{"compound": "perfect crystal of hcp Ru", "system": "0 K tensile loading normal to (11-22), laterally clamped and unsheared, slip excluded by the minimal cell, tension-positive convention", "method": "PBEsol", "normal stress at 30% strain [GPa]": 45.9}
{"compound": "gaseous SnHF2", "system": "name: difluorohydridotin", "method": "binary-encounter-Bethe (BEB) theory on G0W0 levels//ωB97X-D3(BJ)", "remark": "not checked against measurements", "electron energy at the peak of the ionisation cross section [eV]": 90}
{"compound": "zinc-blende InP", "space_group": "F-43m", "system": "P on In's site next to Se on P's site, charge +1, C3v symmetry, local vibrational mode: the 4th highest of 5, mostly of atoms other than the defect's P, in a phonon gap", "method": "r2SCAN", "mode kinetic energy fraction on the largest contributor of the 3 P neighbors 2.27 Å from the defect's P": 0.30, "proportion of the mode's vibrational kinetic energy localised on one P neighbour 2.27 Å from the P of the defect (2nd highest of 3 such neighbours)": 0.30, "3rd largest fractional contribution to the kinetic energy of the mode among the 3 phosphorus atoms 2.27 Å from the defect's phosphorus atom": 0.28}
{"compound": "sapphire (alumina)", "system": "N_i center, net magnetization 1 μB (q = +2), 2 μB (q = +1)", "method": "HSE06", "remark": "the same atoms are lower as another defect", "trap level Et − Ev (2+/+) [eV]": 2.17, "trap depth Ec − Et (2+/+) [eV]": 5.95}